crystal, case, theory, remark, initial-state O 1s binding energy relative to the average for oxygen in the defect-free film [eV], defect-induced initial-state shift in the O 1s binding energy of the same atom [eV]
amorphous InGaZnO4 of low density (5.53 g/cm³), "O atom (bonded to 1 In and 3 Zn; 2.82 Å from the defect) at interstitial H (charge +1; as a hydroxyl; nearest metals Zn at 2.4 Å, Zn at 2.4 Å, Zn at 2.4 Å, Ga at 2.4 Å and In at 2.7 Å)", DFT-r2SCAN, "not checked against measurements; a learned potential made the glass; without the cell's charged background, about 0.2 eV higher per unit of positive charge; with the core hole its sign may differ", 0.47, 0.06